Q: What does r²SCAN+rVV10 give for C10H18O7 (P2_1, #4)?
A: The conduction-band density-of-states effective mass is 5.7 m0, the effective conduction band density of states (300 K) is 3.4e+20 cm⁻³, the energy separation to the next conduction band is 0.03 eV, the hole effective mass is 30 m0, the hole density-of-states effective mass is 17 m0 and the effective density of states in the valence band at 300 K is 1.8e+21 cm⁻³.

Q: What does r²SCAN+rVV10 give for Ba2SrCaTe4 (P2/m, #10)?
A: The conduction-band density-of-states effective mass is 0.68 m0, the effective conduction band density of states (300 K) is 1.4e+19 cm⁻³, the energy separation to the next conduction band is 0.03 eV, the hole effective mass is 0.66 m0, the hole density-of-states effective mass is 0.76 m0 and the effective density of states in the valence band at 300 K is 1.7e+19 cm⁻³.

Q: What does r²SCAN+U give for CrVO5 (Pnma, #62)?
A: The conduction-band density-of-states effective mass is 3.5 m0, the effective conduction band density of states (300 K) is 1.7e+20 cm⁻³, the splitting between the lowest CB and the next like-spin CB is 0.00 eV, the hole effective mass is 26 m0, the hole density-of-states effective mass is 18 m0 and the effective density of states in the valence band at 300 K is 1.9e+21 cm⁻³.

Task: estimate the r²SCAN+U result for CsCrF3 (I4/mcm, #140).
Answer: conduction-band density-of-states effective mass 3.8 m0, effective conduction band density of states (300 K) 1.8e+20 cm⁻³, splitting between the lowest CB and the next like-spin CB 0.08 eV, hole effective mass 8.5 m0, hole density-of-states effective mass 14 m0 and effective density of states in the valence band at 300 K 1.3e+21 cm⁻³

Q: What does r²SCAN+U give for Fr2UI6 (Fm-3m, #225)?
A: The conduction-band density-of-states effective mass is 7.8 m0, the effective conduction band density of states (300 K) is 5.5e+20 cm⁻³, the splitting between the lowest CB and the next like-spin CB is 0.00 eV, the hole effective mass is 4.0 m0, the hole density-of-states effective mass is 4.5 m0 and the effective density of states in the valence band at 300 K is 2.4e+20 cm⁻³.

Q: What does r²SCAN+rVV10 give for CsNa2AgCl4 (Cmcm, #63)?
A: The conduction-band density-of-states effective mass is 0.46 m0, the effective conduction band density of states (300 K) is 7.7e+18 cm⁻³, the energy separation to the next conduction band is 0.50 eV, the hole effective mass is 3.4 m0, the hole density-of-states effective mass is 7.8 m0 and the effective density of states in the valence band at 300 K is 5.5e+20 cm⁻³.

Q: What does r²SCAN+U+rVV10 give for Cs2AgFeCl6 (cesium silver iron chloride) (Fm-3m, #225)?
A: The conduction-band density-of-states effective mass is 2.0 m0, the effective conduction band density of states (300 K) is 6.9e+19 cm⁻³, the splitting between the lowest CB and the next like-spin CB is 0.19 eV, the hole effective mass is 0.71 m0, the hole density-of-states effective mass is 1.6 m0 and the effective density of states in the valence band at 300 K is 4.9e+19 cm⁻³.

Task: estimate the r²SCAN result for KCd(NO2)3 (R3, #146).
Answer: conduction-band density-of-states effective mass 30 m0, effective conduction band density of states (300 K) 4.2e+21 cm⁻³, energy separation to the next conduction band 0.01 eV, hole effective mass 1.8 m0, hole density-of-states effective mass 8.3 m0 and effective density of states in the valence band at 300 K 6e+20 cm⁻³

Q: What does r²SCAN+rVV10 give for C3H5NS2 (P-1, #2)?
A: The conduction-band density-of-states effective mass is 4.2 m0, the effective conduction band density of states (300 K) is 2.2e+20 cm⁻³, the energy separation to the next conduction band is 0.23 eV, the hole effective mass is 1.4 m0, the hole density-of-states effective mass is 1.5 m0 and the effective density of states in the valence band at 300 K is 4.7e+19 cm⁻³.

Task: estimate the r²SCAN+rVV10 result for Rb3Y2BiSe6 (C2/m, #12).
Answer: conduction-band density-of-states effective mass 1.4 m0, effective conduction band density of states (300 K) 4.2e+19 cm⁻³, energy separation to the next conduction band 0.24 eV, hole effective mass 1.4 m0, hole density-of-states effective mass 5.7 m0 and effective density of states in the valence band at 300 K 3.4e+20 cm⁻³

Task: estimate the r²SCAN+rVV10 result for Pu3TeCl7 (P3m1, #156).
Answer: conduction-band density-of-states effective mass 13 m0, effective conduction band density of states (300 K) 1.2e+21 cm⁻³, splitting between the lowest CB and the next like-spin CB 0.00 eV, absolute energy difference between the majority- and minority-spin conduction band edges 1.64 eV, hole density-of-states effective mass 26 m0 and effective density of states in the valence band at 300 K 3.3e+21 cm⁻³

Task: estimate the r²SCAN result for Sc2CrHfS6 (R3, #146).
Answer: conduction-band density-of-states effective mass 5.3 m0, effective conduction band density of states (300 K) 3.1e+20 cm⁻³, splitting between the lowest CB and the next like-spin CB 0.18 eV, hole effective mass 4.8 m0, hole density-of-states effective mass 7.2 m0 and effective density of states in the valence band at 300 K 4.8e+20 cm⁻³

Q: What does r²SCAN+rVV10 give for Rb3SmDy2S6 (C2/m)?
A: The conduction-band density-of-states effective mass is 1.3 m0, the effective conduction band density of states (300 K) is 3.8e+19 cm⁻³, the energy separation to the next conduction band is 0.48 eV, the hole effective mass is 0.92 m0, the hole density-of-states effective mass is 1.8 m0 and the effective density of states in the valence band at 300 K is 5.8e+19 cm⁻³.

Q: What does r²SCAN+rVV10 give for C16H18OS (P-1, #2)?
A: The conduction-band density-of-states effective mass is 9.3 m0, the effective conduction band density of states (300 K) is 7.1e+20 cm⁻³, the energy separation to the next conduction band is 0.00 eV, the hole effective mass is 6.2 m0, the hole density-of-states effective mass is 5.0 m0 and the effective density of states in the valence band at 300 K is 2.8e+20 cm⁻³.

Task: estimate the r²SCAN+U result for MgFe2O4 (magnesium ferrite) (Imma, #74).
Answer: conduction-band density-of-states effective mass 2.0 m0, effective conduction band density of states (300 K) 6.8e+19 cm⁻³, splitting between the lowest CB and the next like-spin CB 0.34 eV, absolute energy difference between the majority- and minority-spin conduction band edges 0.62 eV, hole effective mass 1.6 m0 and hole density-of-states effective mass 1.1 m0

Q: What does r²SCAN give for BaF2 (P63/mmc)?
A: The conduction-band density-of-states effective mass is 0.98 m0, the effective conduction band density of states (300 K) is 2.4e+19 cm⁻³, the energy separation to the next conduction band is 1.62 eV, the hole effective mass is 3.4 m0, the hole density-of-states effective mass is 5.1 m0 and the effective density of states in the valence band at 300 K is 2.9e+20 cm⁻³.

Q: What does r²SCAN give for FrAgGeF6 (P312, #149)?
A: The conduction-band density-of-states effective mass is 0.59 m0, the effective conduction band density of states (300 K) is 1.1e+19 cm⁻³, the energy separation to the next conduction band is 3.38 eV, the hole effective mass is 48 m0, the hole density-of-states effective mass is 35 m0 and the effective density of states in the valence band at 300 K is 5.2e+21 cm⁻³.

Task: estimate the r²SCAN+rVV10 result for C4H6N4O (P2_1/c, #14).
Answer: conduction-band density-of-states effective mass 7.4 m0, effective conduction band density of states (300 K) 5e+20 cm⁻³, energy separation to the next conduction band 0.00 eV, hole effective mass 4.1 m0, hole density-of-states effective mass 6.2 m0 and effective density of states in the valence band at 300 K 3.9e+20 cm⁻³

Q: What does r²SCAN+U give for Mn5Si2O10 (P2_1/c, #14)?
A: The conduction-band density-of-states effective mass is 6.4 m0, the effective conduction band density of states (300 K) is 4.1e+20 cm⁻³, the splitting between the lowest CB and the next like-spin CB is 0.01 eV, the hole effective mass is 9.4 m0, the hole density-of-states effective mass is 12 m0 and the effective density of states in the valence band at 300 K is 1e+21 cm⁻³.

Task: estimate the r²SCAN result for BiScO3 (bismuth scandate) (R3m, #160).
Answer: conduction-band density-of-states effective mass 1.1 m0, effective conduction band density of states (300 K) 2.7e+19 cm⁻³, energy separation to the next conduction band 1.84 eV, hole effective mass 1.7 m0, hole density-of-states effective mass 1.8 m0 and effective density of states in the valence band at 300 K 6e+19 cm⁻³

Q: What does r²SCAN give for LiSrScF6 (P-31c, #163)?
A: The conduction-band density-of-states effective mass is 42 m0, the effective conduction band density of states (300 K) is 6.7e+21 cm⁻³, the energy separation to the next conduction band is 0.00 eV, the hole effective mass is 20 m0, the hole density-of-states effective mass is 32 m0 and the effective density of states in the valence band at 300 K is 4.5e+21 cm⁻³.

Task: estimate the r²SCAN result for KIn3O2F6 (P-3m1, #164).
Answer: conduction-band density-of-states effective mass 0.58 m0, effective conduction band density of states (300 K) 1.1e+19 cm⁻³, energy separation to the next conduction band 3.66 eV, hole effective mass 7.2 m0, hole density-of-states effective mass 9.8 m0 and effective density of states in the valence band at 300 K 7.7e+20 cm⁻³

Task: estimate the r²SCAN+rVV10 result for BaZrTe3 (Pnma, #62).
Answer: conduction-band density-of-states effective mass 1.0 m0, effective conduction band density of states (300 K) 2.6e+19 cm⁻³, energy separation to the next conduction band 0.00 eV, hole effective mass 0.60 m0, hole density-of-states effective mass 1.2 m0 and effective density of states in the valence band at 300 K 3.5e+19 cm⁻³

Q: What does r²SCAN+rVV10 give for C11H12Br2N2Pd (P-1)?
A: The conduction-band density-of-states effective mass is 6.1 m0, the effective conduction band density of states (300 K) is 3.8e+20 cm⁻³, the energy separation to the next conduction band is 0.22 eV, the hole effective mass is 19 m0, the hole density-of-states effective mass is 14 m0 and the effective density of states in the valence band at 300 K is 1.3e+21 cm⁻³.